Calculations on Ca₈ZnSn₂ (C2/m, #12) with r²SCAN yield a net moment of 0.10 μB/atom.

With r²SCAN, we obtain for Y₂NpN₄ (Pbam, #55) a net moment of 0.00 μB/atom.

Calculations on CrVO₂Br₂ (Pmm2, #25) with r2SCAN+U+rVV10 yield a net moment of 0.83 μB/atom.

With r²SCAN, we obtain for AlPaVO₆ (P312, #149) a net moment of 0.11 μB/atom.

With r2SCAN+rVV10, we obtain for ScPuBr₄ (P-1, #2) a net moment of 0.00 μB/atom.

Calculations on MgMoPd₆ (P4/mmm, #123) with r²SCAN yield a net moment of 0.00 μB/atom.

Calculations on SrCo₂Ge₂ (I4/mmm, #139) with r²SCAN yield a net moment of 0.00 μB/atom.

With r²SCAN, we obtain for Y₂Cu (I4/mmm, #139) a net moment of 0.00 μB/atom.

With r²SCAN, we obtain for FePd₂Ag (R-3m, #166) a net moment of 0.93 μB/atom.

With r²SCAN, we obtain for LiHgPd₂F₈ (C2/m, #12) a net moment of 0.00 μB/atom.

With r²SCAN, we obtain for YCu6O8 (Fm-3m) a net moment of 0.06 μB/atom.

Calculations on AcMnOsGe2 (I-4m2) with r²SCAN yield a net moment of 0.56 μB/atom.

Calculations on VNi₄Pd₃ (I4/mmm, #139) with r²SCAN yield a net moment of 0.04 μB/atom.

With r2SCAN+U+rVV10, we obtain for RbCoVCl₆ (C2, #5) a net moment of 0.11 μB/atom.

With r²SCAN, we obtain for Ca5Sn3H (I4/mcm) a net moment of 0.07 μB/atom.

With r²SCAN, we obtain for Ca5La (P4/mmm) a net moment of 0.28 μB/atom.

With r2SCAN+rVV10, we obtain for UIBr₂ (Cmcm, #63) a net moment of 0.75 μB/atom.

Calculations on Mg₂Rh₃Te (P-3m1, #164) with r²SCAN yield a net moment of 0.16 μB/atom.

With r²SCAN, we obtain for Sr₄RuO₆ (R-3c, #167) a net moment of 0.00 μB/atom.

With r²SCAN, we obtain for Zr₄VSe₈ (C2/m, #12) a net moment of 0.00 μB/atom.

Calculations on RbSrOs₂O₈ (C2/m, #12) with r²SCAN yield a net moment of 0.08 μB/atom.

Calculations on Ni₆GaSn (P4/mmm, #123) with r²SCAN yield a net moment of 0.00 μB/atom.

Calculations on Sr₃Fe₂OsO₉ (P-3m1, #164) with r2SCAN+U yield a net moment of 0.00 μB/atom.

With r²SCAN, we obtain for Cs₃Sr₂CeO₆ (C2/m, #12) a net moment of 0.08 μB/atom.

With r2SCAN+U, we obtain for BaLa3Cr3TiO12 (P2/c) a net moment of 0.00 μB/atom.

Calculations on Am(BH4)2 (Fdd2) with r²SCAN yield a net moment of 0.64 μB/atom.

With r2SCAN+U, we obtain for Ba₂ScNpO₆ (Fm-3m, #225) a net moment of 0.00 μB/atom.

With r²SCAN, we obtain for Hf₄Co₂In₃Ga₂ (P2/m, #10) a net moment of 0.00 μB/atom.

Calculations on BaCo(PO₄)₂ (R-3, #148) with r2SCAN+U yield a net moment of 0.00 μB/atom.

With r²SCAN, we obtain for NiPt₅Cu₄ (P4/mmm, #123) a net moment of 0.18 μB/atom.

Calculations on Cs2PaS3 (C2/m) with r2SCAN+rVV10 yield a net moment of 0.00 μB/atom.

With r²SCAN, we obtain for Ti₂AuSn (I4/mmm, #139) a net moment of 0.00 μB/atom.